First-principles data

compound; symmetry; system; method; remark; result; experiment
BaCu3InS4; Ama2; -; DFT-r2SCAN; -; "strongest Raman line 304 cm-1; strongest Raman line percent of area 38; strongest Raman line efficiency 3500 ×10⁻⁹ per cm per sr; total Raman efficiency 9200 ×10⁻⁹ per cm per sr; mean electronic permittivity 7.15"; -
monoclinic O2Zr; P2_1/c; -; DFT-HSE06; -; "electronic permittivity 4.53; refractive index 2.13; birefringence 0.085; reflectance below the gap 0.130; electronic polarisability 4.57 Å³ per formula unit"; "refractive index = 2.13 (monoclinic, at 589 nm), size of the birefringence = 0.07 (baddeleyite, single crystal, at 589 nm); O2Zr (phase not stated): electronic permittivity = 4.8 (from refractive index squared)"
pyrite-type MgSe2; -; -; DFT-r2SCAN; -; "vibrational free energy (50 K) 31 meV/atom; vibrational free energy (100 K) 27 meV/atom; vibrational free energy (200 K) 9 meV/atom; vibrational free energy (298 K) -21 meV/atom; vibrational free energy (600 K) -155 meV/atom; vibrational free energy (1000 K) -392 meV/atom"; -
CCaFO3Rb; P-62m; -; DFT-r2SCAN; -; "mean on site force constant (Rb) 35 N/m; mean on site force constant (Ca) 158 N/m; mean on site force constant (C) 898 N/m; mean on site force constant (O) 381 N/m; mean on site force constant (F) 70 N/m"; -
AlN2Ti; P4/mmm; -; DFT-r2SCAN; -; "mean linear thermal expansion at 300 K 8.0 ppm/K; mean linear thermal expansion from 300 to 1000 K 9.9 ppm/K; fully quasi harmonic thermal expansion at 300 K 8.3 ppm/K; electrons part of thermal expansion 0.1 ppm/K; mean Gruneisen parameter at 300 K 1.96; thermal pressure at 300 K 6.4 MPa/K"; -
Ho3Rh9Sn3Si2; P-62m; -; DFT-r2SCAN; -; "superconducting temperature at other mu star without 4f moments (0.10) 0.00 K; superconducting temperature at other mu star without 4f moments (0.16) 0.00 K"; -
tetradymite-type Bi2SeTe2; R-3m; electrons as charge carriers; HSE06 + SOC; -; highest power factor over relaxation time (with a coefficient of at least 100 microvolt per K, 900 K) 15 ×10¹⁰ W/(m K² s); -
Na4O4Ti; P-1; electrons as charge carriers; r2SCAN + SOC; -; "Seebeck coefficient at 300 K (doping 1e+18 per cm³) -433 μV/K; Seebeck coefficient at 300 K (doping 1e+19 per cm³) -240 μV/K; Seebeck coefficient at 300 K (doping 1e+20 per cm³) -83 μV/K"; -
pyrite N2Pt; -; at T = 300 K; DFT-r2SCAN; -; "cubic forces at classical thermal displacements percent of harmonic 8; four phonon percent of heat carrying phonons scattering 2; tunnelling percent of conductivity 0.00"; -
cubic double perovskite FeMoO6Sr2; -; -; DFT-r2SCAN; -; "nearest neighbours (Mo–O) 1.93 Å; nearest neighbours (Fe–O) 2.01 Å; nearest neighbours (Sr–O) 2.79 Å"; -
Mo3O8Zn2; P6_3mc; -; r2SCAN+U; -; "vibrational free energy (50 K) 72 meV/atom; vibrational free energy (100 K) 71 meV/atom; vibrational free energy (200 K) 64 meV/atom; vibrational free energy (298 K) 50 meV/atom; vibrational free energy (600 K) -28 meV/atom; vibrational free energy (1000 K) -186 meV/atom"; -
orthorhombic AlB14Mg; -; at T = 600 K; DFT-r2SCAN; "metallic, and in good metals electrons carry most of the heat; the lattice part leaves out scattering by electrons, so may be too high"; "lattice thermal conductivity 6.2 W/(m K); isotopically pure lattice thermal conductivity 6.6 W/(m K); lattice thermal conductivity in 100 nm grains 5.4 W/(m K); lattice thermal diffusivity 1.4 mm²/s; isochoric heat capacity 4.39 MJ/(m³ K); heat capacity weighted anharmonic linewidth percent of frequency 1.8"; -